Computed values

Compound, Space group, System, Theory, Remark, Result
"Ge(100)-(2×1) with each dimer capped by two H, one per atom, plus 6.3 adsorbed O per nm²", -, "removal of one surface atom as GeH(g), 1.28 nm² cell", RPBE//r²SCAN+rVV10, "not checked against measurements; a rebuilt layer, which a real surface needn't reach; an upper bound", "removal energy at the easiest site found, with any ligands taken from the surface 4.08 eV"
the gas-phase addition MoO2(acac)2 + Si2H6 → MoO(SiH3O)(SiH3)(acac)2, -, acac: acetylacetonate, ωB97M-V//ωB97X-D3(BJ), not checked against measurements; a lower saddle may exist, "ΔH‡ (298 K, singlet path, vs. separated reactants) 164.8 kJ mol⁻¹"
aqueous oxidation of the Si-Si bond of SiF3-SiH2BH3⁻ (a cluster model of boron-doped silicon) by H2O2, -, "3 further explicit waters, etchant at 1 mol/L, multistep oxidation", ωB97M-V/C-PCM//B3LYP-D4, this method missed its lab check, maximum Gibbs energy rise from the reactants or any minimum to a later transition state at 25 °C 99.7 kJ mol⁻¹; log10 of the Eyring rate constant per bond (s⁻¹) at 25 °C and 1 M etchant -4.7
aqueous complex-formation reaction Cu(H2O)4⁺ + C5H10NO2S⁻ = Cu(C5H10NO2S)(H2O)2⁰ + 2 H2O, -, "ligand, in any protonation state: L-methioninate", LC-ωPBE-D3(BJ)/SMD//B3LYP-D4 with no outer waters, the same calculation in ωB97M-V/SMD missed its lab check; the method's mean absolute error on like measurements is 10.4 log units, log10 of the complex formation constant at 25 °C 17.0
solid HfF4, C2/c, etch reaction HfF4(s) + 3 iPrOH(g) → HfF(OiPr)3(g) + 3 HF(g), r²SCAN+rVV10, -, energy change of the overall reaction per etched atom 3.95 eV
β-Si3N4, P63/m, "interstitial Ir, charge 0, spin 1/2, about C1 symmetry, nucleus: N with 3 Si at 1.73 to 1.74 Å, 3.18 Å from the atom with the most spin", HSE06, -, principal component of A(¹⁴N) with the smallest absolute value 1.27 MHz; nitrogen-14 hyperfine interaction tensor eigenvalue with the middle absolute value 1.31 MHz; largest-magnitude principal value of the ¹⁴N hyperfine tensor 3.11 MHz; core-polarization contribution to the ¹⁴N isotropic hyperfine coupling constant -0.43 MHz
bare Al(111) surface, -, "surface Al atom (bonded to 8 Al, and to Pt of the adsorbate; level with the adsorbate-free surface's top heavy atom) beside reacted Pt(MeCp)Me3 (split into C3H9Pt (on Al) and C6H7 (on Al)), coverage 0.91 per nm²", r²SCAN+rVV10, other products may be lower, min. Al-Al bond distance 2.76 angstrom; largest bond length d(Al–Al) 2.98 angstrom; Al–Pt(ads) bond length 2.53 angstrom
a-In-Zn-O (cation ratio In:Zn = 2:1), -, "O atom (of a hydroxyl; neighbours In at 2.16 Å (which has 6 O), In at 2.17 Å (5 O), In at 2.33 Å (5 O); H at 0.990 Å; 0.99 Å from the defect) at interstitial H (charge +1; as a hydroxyl; nearest metals In at 2.6 Å, In at 2.6 Å, In at 2.7 Å, Zn at 2.8 Å and Zn at 2.9 Å), 1 eV broadening, energy scale calibrated to ZnO's measured peak", r²SCAN with a full core hole, not checked against measurements; a learned potential made the glass, O K-edge XANES peak cross-section (only peak) 1.46 Mb
monoclinic ZrO2, P21/c, "Li on Zr's site, charge -1, atom: Zr with 6 O at 2.05 to 2.23 Å, 3.7 Å from the defect", r²SCAN ΔSCF, "such values missed their lab check, which had only other elements", "change in zirconium 3d binding energy from its perfect-crystal value -0.13 eV; Zr 3d BE shift due to initial-state effects, relative to the perfect lattice -0.13 eV; final-state contribution to the Zr 3d core-level shift relative to the perfect crystal 0.00 eV"
anatase TiO2, -, "Y–N defect pair (YTi–NO), charge -1, spin 1/2, about C2v symmetry, nucleus: Ti with 5 O at 1.92 to 1.99 Å and 1 N at 1.97 Å, 1.97 Å from the atom with the most spin, mean of 2 alike", PBEsol on HSE06 geometries, this charge is never the stable one, "isotropic HFCC of titanium-47 3.86 MHz; axial component of the ⁴⁷Ti hyperfine tensor, (A∥ − a_iso)/2 -0.31 MHz; quadrupole coupling constant eQV_zz/h for titanium-47 -8.91 MHz; Voronoi spin population of the atom -0.019 electrons"
alpha-quartz SiO2, -, "Cu–C defect pair (Cu_i–C_O), charge +2, spin 1/2, about C1 symmetry, nucleus: Si with 3 O at 1.59 to 1.60 Å and 1 C at 1.85 Å, 1.85 Å from the atom with the most spin", r²SCAN on HSE06 geometries, may be spin-contaminated, Voronoi spin population of the atom 0.007 electrons
Si dangling bond with three Si back-bonds in the near-interface region of Si(001) covered by HfO2, -, "0.6 Å into the Si from interface 1, the upper (001) face of Si against HfO2, total charge 0, reaction: Si• + NH3 → Si-NH2 + H", r²SCAN + transition-state theory with a kT/h prefactor, "one path at one site in one model; the bonds that change differ from those named; the released atom ends up bonded, not free; the products have a lower arrangement; not checked against measurements", "log10 of the reverse-reaction rate per second with zero-point vibrational energy correction, 125 °C 4.3; log10 of the reverse-reaction rate per second with zero-point vibrational energy correction, 400 °C 8.1"
"hydroxylated monoclinic HfO2(-111) with 2.3 terminal OH, 2.3 bridging OH and 2.3 H2O per nm²", -, "reaction O-H* + SiH2(NEt2)2 → O-SiH2(NEt2)* + HNEt2 (first ligand exchange), 1.31 nm² cell", transition-state theory on ωB97M-V//r²SCAN+rVV10, r2SCAN+rVV10 missed its lab check on barriers; a lower path may exist; other bonds change too, "base-10 logarithm of the rate constant (s⁻¹) at 100 °C, with the adsorbed state as the initial state -3.2; base-10 logarithm of the rate constant (s⁻¹) at 200 °C, with the adsorbed state as the initial state 0.1; base-10 logarithm of the rate constant (s⁻¹) at 300 °C, with the adsorbed state as the initial state 2.2; base-10 logarithm of the rate constant (s⁻¹) at 400 °C, with the adsorbed state as the initial state 3.8"
C_3≡Si• defect near the interface of SiO2 on the polar faces of 4H-SiC, -, "0.8 Å into the 4H-SiC from interface 1, the Si face, (0001), of 4H-SiC against SiO2, total charge 0, reaction: Si• + HF → Si-F + H", r²SCAN, one path at one site in one model; not checked against measurements, ΔE_rxn (separated reactants → separated products) -0.06 eV
"SiH3CH3 adsorbed on the Mo-precovered (19.4 nm⁻²), Si-terminated (112) surface of tetragonal MoSi2", -, 1.24 nm² cell, rev-vdW-DF2, this method missed its lab check on clean surfaces; an adsorbed state may be short-lived; it may split as it lands, chemisorption or physisorption energy (negative if bound) -2.14 eV
a-InGaZnO (In:Ga:Zn = 5:1:3), -, "Ga atom (bonded to 4 O; 2.74 Å from the defect) at interstitial H (charge -1; as a hydroxyl; nearest metals Zn at 2.6 Å, Zn at 2.6 Å, In at 2.6 Å, In at 2.6 Å and Ga at 2.7 Å)", r²SCAN, "not checked against measurements; a learned potential made the glass; metals trap two of the electrons, and in HSE06 such forms are almost never as stable as charge +1; includes a lasting rearrangement of the glass; without the cell's charged background, about 0.2 eV higher per unit of positive charge; with the core hole its sign may differ", Ga 1s XPS binding energy shift (initial-state approximation) referenced to the mean of all Ga sites in the defect-free film -0.10 eV; initial-state Ga 1s core-level shift (CLS) from the same atom's binding energy in the pristine structure -0.05 eV
cubic Ni3Si, Pm-3m, "vacancy-mediated Mn diffusion, on Ni's site, paired with a vacancy of Ni", r²SCAN, this method missed its lab check; an upper bound, Ea for diffusion at constant cv 1.10 eV
a-In-Zn-O (cation ratio In:Zn = 1:5), -, "O atom (neighbours Zn at 1.98 Å (which has 4 O), Zn at 2.03 Å (4 O), In at 2.11 Å (3 O), In at 2.34 Å (5 O); 3.35 Å from the defect) at an O vacancy with one H 2.7 Å away (charge 0; as H on metal; the missing O was bonded to 1 In and 2 Zn; the metals nearest to the vacant site are In at 1.7 Å, Zn at 2.2 Å, Zn at 2.5 Å, Zn at 2.6 Å and Zn at 3.1 Å)", LAK on r²SCAN geometries, a learned potential made the glass; this form is never the stable one in HSE06, local s spin magnetization inside the PAW sphere 0.003 electrons; p spin population ρp inside the atom's PAW sphere 0.054 electrons
interfacial Mo in the Ir(111)/N-TiN(111) coincidence interface (N-terminated TiN), -, "one solute atom per 1.02 nm², matched at 16:13 surface cells, rotated by 13.9°, TiN strained by 0.8% and 0.8%", r²SCAN, "not checked against measurements; an idealized interface, with no sites tried inside the TiN", solute segregation energy to the lowest-energy site from a substitutional site in bulk Ir (negative if bound) -0.64 eV
a-Ga-Zn-O (cation ratio Ga:Zn = 5:1), -, "O atom (bonded to 2 Ga and 1 Zn; 2.31 Å from the defect) at an O vacancy holding two H (charge 0; as two H on metals; the missing O was bonded to 3 Ga; nearest metals Ga at 1.7 Å, Ga at 1.9 Å, Ga at 2.0 Å, Ga at 3.2 Å and Zn at 3.2 Å)", HSE06 on r²SCAN geometries, such values missed their lab check; a learned potential made the glass; includes a lasting rearrangement of the glass, NQCC C_Q for ¹⁷O 6.47 MHz
HfSiO4, I41/amd, "F on O's site next to La on Hf's site, charge 0, Cs symmetry", HSE06 at r²SCAN's lattice, -, bond length r(F–Si) in the defect centre 1.638 angstrom
F⁻-induced Si-O bond rupture with NH4⁺ present in the Si(OSiH3)(OH)2-OH cluster model of SiO2 in aqueous media, -, "3 further explicit waters, etchant at 1 mol/L, its parts already together, associative path", ωB97M-V/SMD//B3LYP-D4, this method missed its lab check, maximum Gibbs energy rise from the reactants or any minimum to a later transition state at 25 °C 52.6 kJ mol⁻¹; log10(k_Eyring/s⁻¹) per bond at 25 °C with 1 mol/L pre-associated etchant 3.6
Hf–N bond cleavage in HfF3-NHHf(OH)3 (a cluster model of an oxidized hafnium nitride surface) by OH⁻ in aqueous solution, -, "3 further explicit waters, etchant at 1 mol/L, hydrolysis", PBE0-D3(BJ)/SMD//B3LYP-D4, "this method missed its lab check; the change with temperature is unreliable; the metal has fewer neighbors than in many solids, so may react far more easily than its film; the metal may hold too few waters; ωB97M-V's barriers on metals are below measured ones; forms with a further bridge, which can be much lower, were left out", log10 of the Eyring rate constant per bond (s⁻¹) at 80 °C and 1 M etchant 0.9
amorphous SiO_x (x = 1.75) in a supercell of composition Si40O70, -, "reaction Si-O + H2 → Si-H + H-O of one molecule with one Si-O bond, at one 1.65 Å bond picked for a low transition state, with the attacked Si bonded to 3 O and 1 Si, and the leaving O to 2 Si at an angle of 135° to the bond", PBE0-D3(BJ) on r²SCAN+rVV10 geometries, the same calculation in r2SCAN+rVV10 missed its lab check on reaction energies; the glass is a bond-switching model, energy of the product minus that of the free molecule plus the empty glass 0.52 eV
bare Cu(100) surface, -, "surface Cu atom (bonded to 8 Cu, and to Ru of the adsorbate; level with the adsorbate-free surface's top heavy atom; one of 3 alike) beside intact adsorbed Ru(EtCp)2, coverage 0.99 per nm²", r²SCAN+rVV10, "partly dissociated, with a bond stretched by over 18%", min. Cu-Cu bond distance 2.49 angstrom; largest bond length d(Cu–Cu) 2.55 angstrom; Cu–Ru(ads) bond length 2.58 angstrom
F⁻-induced Si–N bond scission in Si(NH2)2(OH)-NHSiH3 (a cluster representing silicon nitride) in water, -, "no further explicit waters, etchant at 1 mol/L, associative path", r²SCAN-D4/SMD//B3LYP-D4, "this method missed its lab check; with so few waters the separated reactants lie too high, so the etchant seems too reactive", "free energy of the pre-reaction complex with respect to the isolated reactants at 25 °C -35.2 kJ mol⁻¹; relative Gibbs energy of TS1 (Si-F formation, 25 °C, separated reactants taken as zero) 2.1 kJ mol⁻¹; relative Gibbs energy of the intermediate adduct (25 °C, separated reactants taken as zero) -34.6 kJ mol⁻¹; ΔG(TS2, Si–N cleavage + H transfer) vs. separated reactants at 25 °C 30.1 kJ mol⁻¹; ΔG of the product complex vs. separated reactants (25 °C) -46.9 kJ mol⁻¹"
tetragonal PbTiO3, P4mm, Rh on Pb's site, r²SCAN with HSE06 band edges, a charge may not be stable, most positive thermodynamically stable charge state 2 e
cubic ordered In0.25Al0.75As, P-43m, "substitutional Nb impurity at the In site (NbIn), an ordered alloy, with the pure elements as reservoirs", rev-vdW-DF2 with HSE06 band edges, not checked against measurements, defect formation enthalpy with the Fermi energy at midgap 1.92 eV; lowest-formation-energy charge state at midgap 0.00 e
the reaction Mo((CH3)3CN)2(N(CH3)2)2* → Mo((CH3)3CN)2(N(CH3)2)* + N(CH3)2* on Si-terminated Mo5Si3(110), -, -, RPBE//rev-vdW-DF2, "the barrier may be far too high, as the top wasn't joined to the reactant; no saddle, as the path falls straight to the products; the reactant is unbound in this method, so this means little", "barrier along the proposed path, relative to the adsorbed reactant 0.77 eV"
the second transition state in the aqueous cleavage of the Ge-Ge bond of GeH(GeH3)(OH)-GeH3 (a cluster model of germanium) by water (helped by NH3), -, "3 further explicit waters, etchant at 1 mol/L, associative path; at this point: Ge-Ge breaks", ωB97M-V/SMD//B3LYP-D4, -, Wiberg bond index of the Ge–Ge bond to the leaving group 0.26; IAO-derived charge of the germanium center 0.93 e; IAO charge on the leaving Ge -0.33 e
amorphous In-Zn oxide (In:Zn = 1:1), -, "In atom (bonded to 6 O; 3.90 Å from the defect) at interstitial H (charge +1; as a hydroxyl; nearest metals Zn at 2.3 Å, Zn at 2.3 Å, Zn at 2.6 Å, In at 2.6 Å and In at 2.8 Å)", r²SCAN, "not checked against measurements; a learned potential made the glass; without the cell's charged background, about 0.2 eV higher per unit of positive charge; with the core hole its sign may differ", In 1s XPS binding energy shift (initial-state approximation) referenced to the mean of all In sites in the defect-free film -0.24 eV; initial-state In 1s core-level shift (CLS) from the same atom's binding energy in the pristine structure 0.02 eV
interstitial oxygen in amorphous InGaZnO4, -, "at a site where it rests at charge 0 as a peroxide ion, with O bonded to Ga at 1.87 Å, Zn at 2.24 Å, and O bonded to Zn at 2.02 Å, Zn at 2.17 Å, In at 2.31 Å, Fermi level at the conduction band minimum, against ½O2", DD-PBE0, "a learned potential made the glass; not checked against measurements, and a related check on crystals missed; one site in one model; includes a lasting rearrangement of the glass", "E_form, charge state 0 1.05 eV"